DFT results

Ru self-diffusion along the (11-22)[1-100] STGB in hcp Ru by DFT (r2SCAN) (remark: this method missed its lab check) -> formation energy of a Ru vacancy, E_f^vac 2.33 eV, ruthenium self-interstitial formation energy 4.47 eV
Ru self-diffusion along the coincidence interface of Ru(0001) with N-terminated WC-type TaN(0001), matched at 16:13 surface cells, rotated by 13.9°, TaN strained by 2.2% and 2.2% by RPBE (remark: the same calculation in r2SCAN missed its lab check; an idealized interface) -> formation energy of a Ru vacancy, E_f^vac 0.42 eV, ruthenium self-interstitial formation energy 4.69 eV